Simulation summary

a Ge dangling bond (backed by three Ge) near the interface of GeO2 on Ge(110), 0.8 Å into the Ge from interface 2, total charge 0, reaction: Ge• + H2 → Ge-H + H by r2SCAN (remark: one path at one site in one model; the released atom ends up bonded, not free; not checked against measurements) → energy of the initial state relative to the neutral dangling bond alone and H2 in the gas 0.31 eV, energy of the transition state relative to the neutral dangling bond alone and H2 in the gas 1.59 eV, energy of the final state relative to the neutral dangling bond alone and H2 in the gas 0.71 eV
near-interface C dangling bond backed by three Si, SiO2 on the polar faces of 4H-SiC, model 2, 0.8 Å into the 4H-SiC from interface 2, the C face, (000-1), of 4H-SiC against SiO2, total charge 0, reaction: C• + H2 → C-H + H by HISS (remark: one path at one site in one model; the start is hardly a minimum; the same calculation in HSE06 missed its lab check) → energy of the initial state relative to the neutral dangling bond alone and H2 in the gas 0.88 eV